Crystal & System & Functional & Remark & Result \\
\hline
low-cristobalite SiO$_{2}$(101) carrying 4.9 single (Q³) SiOH groups per 100 Å² & reaction O-GaMe2* + OH → O-GaMe(CH2)* + H2O (hydrogen abstraction by a radical; following O-H* + GaMe3 → O-GaMe2* + CH4; the grafted Ga is bonded to one O and one OH of the surface), simulation cell of area 1.63 nm² & HSE06-D3(BJ)//r²SCAN+rVV10 & not checked against measurements; no other adsorption site was searched & adsorption energy before reaction (negative if bound) -0.54 eV \\
H-terminated Si(100)-(2×1) with one H per dimer atom & reaction Si-H* + InEt3 → Si-InEt2* + C2H6 (ligand exchange on a hydrogen-ended surface), simulation cell of area 1.18 nm² & HSE06-D3(BJ)//r²SCAN+rVV10 with a ωB97M-V cluster correction & not checked against measurements & adsorption energy before reaction (negative if bound) -0.78 eV; reaction energy (from the separated reactants to the separated products) -1.35 eV; reaction energy (from the separated reactants to the adsorbed products, before desorption) -1.72 eV; desorption energy of the gaseous product 0.37 eV \\